Calculated properties

harmonic transition-state theory on r2SCAN+rVV10//rev-vdW-DF2 predicts that the reaction Ni(cyclo[C(CHCH3)CHCHCHCH])* → Ni* + cyclo[C(CHCH3)CHCHCHCH]* on Al/Ni-terminated NiAl(110) precovered with 2.1 I per nm² (0.94 nm² cell) (remark: the same calculation in rev-vdW-DF2 missed its lab check on clean surfaces' barriers; only an estimate, as no saddle converged) has a log₁₀ of the forward rate constant k_f (s⁻¹) at 200 °C of -5.3, a log₁₀ of the forward rate constant k_f (s⁻¹) at 300 °C of -2.2, a log₁₀ of the forward rate constant k_f (s⁻¹) at 400 °C of 0.0 and a lg(k_rev/s⁻¹) at 300 °C, site-normalised, unit coverages of 3.8.

harmonic transition-state theory on optB88-vdW//rev-vdW-DF2 predicts that *CH3CHC → *CH2CHC + *H on theta-CuAl2(001) (Al-terminated) (remark: the same calculation in rev-vdW-DF2 missed its lab check on barriers) has a log₁₀ of the forward rate constant k_f (s⁻¹) at 200 °C of 3.8, a log₁₀ of the forward rate constant k_f (s⁻¹) at 300 °C of 5.3, a log₁₀ of the forward rate constant k_f (s⁻¹) at 400 °C of 6.4 and a lg(k_rev/s⁻¹) at 300 °C, site-normalised, unit coverages of 5.7.

harmonic transition-state theory on RPBE//rev-vdW-DF2 gives the reaction COOH* → COH* + O* on Mo(321) a log₁₀ of the forward rate constant k_f (s⁻¹) at 200 °C of 3.1, a log₁₀ of the forward rate constant k_f (s⁻¹) at 300 °C of 4.8, a log₁₀ of the forward rate constant k_f (s⁻¹) at 400 °C of 5.9 and a lg(k_rev/s⁻¹) at 300 °C, site-normalised, unit coverages of -3.9.

harmonic transition-state theory on r2SCAN+rVV10//rev-vdW-DF2 predicts that the elementary step Mo(C6H6)(NH2)* → Mo(NH2)* + C6H6* on the Mo/N termination of β-Mo2N(001) (remark: the same calculation in rev-vdW-DF2 missed its lab check on barriers; DFT didn't follow the whole path) has a log₁₀ of the forward rate constant k_f (s⁻¹) at 200 °C of 3.6, a log₁₀ of the forward rate constant k_f (s⁻¹) at 300 °C of 5.2, a log₁₀ of the forward rate constant k_f (s⁻¹) at 400 °C of 6.4 and a lg(k_rev/s⁻¹) at 300 °C, site-normalised, unit coverages of 1.4.

harmonic transition-state theory on rev-vdW-DF2 predicts that the dissociation of adsorbed HCN into adsorbed CH and N on Ru(10-11) (remark: this method missed its lab check on barriers) has a log₁₀ of the forward rate constant k_f (s⁻¹) at 200 °C of 4.7, a log₁₀ of the forward rate constant k_f (s⁻¹) at 300 °C of 6.2, a log₁₀ of the forward rate constant k_f (s⁻¹) at 400 °C of 7.2, a lg(k_rev/s⁻¹) at 300 °C, site-normalised, unit coverages of -4.5 and a log10 of the reactive sticking coefficient at 300 °C of 0.0.

harmonic transition-state theory on rev-vdW-DF2 predicts that the loss of one H atom from adsorbed CH3CH2OH to the Rh(111) surface, leaving CH2CH2OH* and H*, at a CO precoverage of 9.9 per nm² (1.01 nm² cell) (remark: this method missed its lab check on clean surfaces' barriers) has a log₁₀ of the forward rate constant k_f (s⁻¹) at 200 °C of 3.9, a log₁₀ of the forward rate constant k_f (s⁻¹) at 300 °C of 5.3, a log₁₀ of the forward rate constant k_f (s⁻¹) at 400 °C of 6.4 and a lg(k_rev/s⁻¹) at 300 °C, site-normalised, unit coverages of 10.1.

harmonic transition-state theory on optB88-vdW//rev-vdW-DF2 predicts that the reaction Ir(acac)3* + O* → Ir(acac)2* + CH3C(O)2CHC(CH3)O* on Ir(111) precovered with 5.0 O per nm² (1.61 nm² cell, acac: acetylacetonate) (remark: the same calculation in rev-vdW-DF2 missed its lab check on clean surfaces' barriers; the barrier may be too low, as DFT didn't follow the whole path; the path may rise further; only an estimate, as no saddle converged; may be too fast, as any rise to the separated fragments isn't counted) has a log10 of the forward reaction rate per site in s⁻¹ at unit coverages and 200 °C of -14.0, a log10 of the forward reaction rate per site in s⁻¹ at unit coverages and 300 °C of -9.2 and a log10 of the forward reaction rate per site in s⁻¹ at unit coverages and 400 °C of -5.9.

harmonic transition-state theory on RPBE//rev-vdW-DF2 gives SiFCH3* → SiCH3* + F* on the Si-terminated C54-TiSi2(111) surface a log₁₀ of the forward rate constant k_f (s⁻¹) at 200 °C of 5.1, a log₁₀ of the forward rate constant k_f (s⁻¹) at 300 °C of 6.5, a log₁₀ of the forward rate constant k_f (s⁻¹) at 400 °C of 7.4 and a lg(k_rev/s⁻¹) at 300 °C, site-normalised, unit coverages of 8.2.

harmonic transition-state theory on r2SCAN+rVV10//rev-vdW-DF2 predicts that MoOCl2(a) → MoOCl(a) + Cl(a) on the Si-terminated (112) face of the tetragonal polymorph of MoSi2 (remark: the same calculation in rev-vdW-DF2 missed its lab check on barriers) has a log₁₀ of the forward rate constant k_f (s⁻¹) at 200 °C of 11.3, a log₁₀ of the forward rate constant k_f (s⁻¹) at 300 °C of 11.5, a log₁₀ of the forward rate constant k_f (s⁻¹) at 400 °C of 11.7 and a lg(k_rev/s⁻¹) at 300 °C, site-normalised, unit coverages of 4.6.

harmonic transition-state theory on optB88-vdW//rev-vdW-DF2 predicts that the reaction Co(CO)3(NO)* → Co(CO)3* + NO* on Si-terminated CoSi2(111) (remark: the same calculation in rev-vdW-DF2 missed its lab check on barriers; the path may rise further; only an estimate, as no saddle converged) has a log₁₀ of the forward rate constant k_f (s⁻¹) at 200 °C of 7.1, a log₁₀ of the forward rate constant k_f (s⁻¹) at 300 °C of 7.9, a log₁₀ of the forward rate constant k_f (s⁻¹) at 400 °C of 8.5, a lg(k_rev/s⁻¹) at 300 °C, site-normalised, unit coverages of -1.7 and a log10 of the reactive sticking coefficient at 300 °C of -4.7.

harmonic transition-state theory on rev-vdW-DF2 gives ring opening of adsorbed cyclo[CH(O)CHCHCHCH] to CHCHCHCHCHO* on Co(0001) (remark: this method missed its lab check on barriers) a log₁₀ of the forward rate constant k_f (s⁻¹) at 200 °C of 8.6, a log₁₀ of the forward rate constant k_f (s⁻¹) at 300 °C of 9.4, a log₁₀ of the forward rate constant k_f (s⁻¹) at 400 °C of 9.9 and a 300 °C reverse rate constant, log10(k/s⁻¹) of 6.2.

harmonic transition-state theory on r2SCAN+rVV10//rev-vdW-DF2 gives C2H5* → CH3* + CH2* on Si-terminated TaSi2(10-12) (remark: the same calculation in rev-vdW-DF2 missed its lab check on barriers) a log₁₀ of the forward rate constant k_f (s⁻¹) at 200 °C of -6.2, a log₁₀ of the forward rate constant k_f (s⁻¹) at 300 °C of -2.8 and a log₁₀ of the forward rate constant k_f (s⁻¹) at 400 °C of -0.4.

harmonic transition-state theory on rev-vdW-DF2 gives the reaction CH3CHC(a) → CH2CHC(a) + H(a) on δ-Ni2Si(100), Ni termination, b < a < c axis convention (remark: this method missed its lab check on barriers) a log₁₀ of the forward rate constant k_f (s⁻¹) at 200 °C of 3.5, a log₁₀ of the forward rate constant k_f (s⁻¹) at 300 °C of 5.1, a log₁₀ of the forward rate constant k_f (s⁻¹) at 400 °C of 6.2 and a lg(k_rev/s⁻¹) at 300 °C, site-normalised, unit coverages of 6.9.

harmonic transition-state theory on optB88-vdW//rev-vdW-DF2 gives Ni(CO)3* → Ni(CO)2* + CO* on Si-terminated NiSi2(111) (remark: the same calculation in rev-vdW-DF2 missed its lab check on barriers; the saddle has no imaginary mode on a rigid slab) a log₁₀ of the forward rate constant k_f (s⁻¹) at 200 °C of 9.7, a log₁₀ of the forward rate constant k_f (s⁻¹) at 300 °C of 10.2, a log₁₀ of the forward rate constant k_f (s⁻¹) at 400 °C of 10.5 and a lg(k_rev/s⁻¹) at 300 °C, site-normalised, unit coverages of 12.9.

harmonic transition-state theory on RPBE//rev-vdW-DF2 gives the reaction Ti(CH3)Br3* → TiBr3* + CH3* on Al-terminated γ-TiAl(110) a log₁₀ of the forward rate constant k_f (s⁻¹) at 200 °C of 7.9, a log₁₀ of the forward rate constant k_f (s⁻¹) at 300 °C of 9.0 and a log₁₀ of the forward rate constant k_f (s⁻¹) at 400 °C of 9.7.

harmonic transition-state theory on optB88-vdW//rev-vdW-DF2 gives the reaction Hf(N(CH3)2)2(NH)* + H* → Hf(N(CH3)2)(NH)* + HN(CH3)2* on Hf/N-terminated HfN(100) (remark: the same calculation in rev-vdW-DF2 missed its lab check on barriers; the program warned about an electronic state; the saddle is only one stage's, and another may be higher; DFT didn't follow the whole path) a log10 of the forward reaction rate per site in s⁻¹ at unit coverages and 200 °C of -13.1, a log10 of the forward reaction rate per site in s⁻¹ at unit coverages and 300 °C of -8.2, a log10 of the forward reaction rate per site in s⁻¹ at unit coverages and 400 °C of -4.8 and a lg(k_rev/s⁻¹) at 300 °C, site-normalised, unit coverages of 1.8.

harmonic transition-state theory on r2SCAN+rVV10//rev-vdW-DF2 gives the surface step CH3N(CH2)NH2* + O* → CH3N(CH)NH2* + OH* on the (110) face of tungsten (remark: the same calculation in rev-vdW-DF2 missed its lab check on barriers) a log10 of the forward reaction rate per site in s⁻¹ at unit coverages and 200 °C of -0.9, a log10 of the forward reaction rate per site in s⁻¹ at unit coverages and 300 °C of 1.6, a log10 of the forward reaction rate per site in s⁻¹ at unit coverages and 400 °C of 3.3 and a lg(k_rev/s⁻¹) at 300 °C, site-normalised, unit coverages of 6.3.

harmonic transition-state theory on optB88-vdW//rev-vdW-DF2 gives the reaction SiH2OC(CH3)(CHC(CH3)(O))* → SiHOC(CH3)(CHC(CH3)(O))* + H* on Sc/Si-terminated ScSi(010) (axes c < a < b) (remark: the same calculation in rev-vdW-DF2 missed its lab check on barriers; the program warned about an electronic state; the barrier may be too low, as DFT didn't follow the whole path) a log₁₀ of the forward rate constant k_f (s⁻¹) at 200 °C of 8.3, a log₁₀ of the forward rate constant k_f (s⁻¹) at 300 °C of 9.1, a log₁₀ of the forward rate constant k_f (s⁻¹) at 400 °C of 9.7 and a lg(k_rev/s⁻¹) at 300 °C, site-normalised, unit coverages of 6.8.

harmonic transition-state theory on r2SCAN+rVV10//rev-vdW-DF2 predicts that the reaction cyclo[CCHCHCHCH]* → cyclo[CCCHCHCH]* + H* on Al/Sc-terminated Al3Sc(111) precovered with 13.8 Al per nm² (1.16 nm² cell) (remark: the same calculation in rev-vdW-DF2 missed its lab check on clean surfaces' barriers) has a log₁₀ of the forward rate constant k_f (s⁻¹) at 200 °C of 3.9, a log₁₀ of the forward rate constant k_f (s⁻¹) at 300 °C of 5.6 and a log₁₀ of the forward rate constant k_f (s⁻¹) at 400 °C of 6.7.

harmonic transition-state theory on r2SCAN+rVV10//rev-vdW-DF2 gives the reaction Al(Me-amd)(CH3)* → Al(CH3)* + Me-amd* on Cu(111) (Me-amd: N,N'-dimethylacetamidinate) (remark: the same calculation in rev-vdW-DF2 missed its lab check on barriers) a log₁₀ of the forward rate constant k_f (s⁻¹) at 200 °C of 1.6, a log₁₀ of the forward rate constant k_f (s⁻¹) at 300 °C of 3.3, a log₁₀ of the forward rate constant k_f (s⁻¹) at 400 °C of 4.5 and a lg(k_rev/s⁻¹) at 300 °C, site-normalised, unit coverages of 10.5.

harmonic transition-state theory on r2SCAN+rVV10//rev-vdW-DF2 gives the elementary step SiH2N(C(CH3)(NCH3))(CH3)* → SiHN(C(CH3)(NCH3))(CH3)* + H* on the (111) surface of nickel (remark: the same calculation in rev-vdW-DF2 missed its lab check on barriers) a log₁₀ of the forward rate constant k_f (s⁻¹) at 200 °C of 12.1, a log₁₀ of the forward rate constant k_f (s⁻¹) at 300 °C of 12.2, a log₁₀ of the forward rate constant k_f (s⁻¹) at 400 °C of 12.2 and a lg(k_rev/s⁻¹) at 300 °C, site-normalised, unit coverages of 10.1.